DFT results

Crystal; Space group; Method; Formation energy [eV/atom]
In2AlP2Sb; No. 156; DFT (r2SCAN); -0.30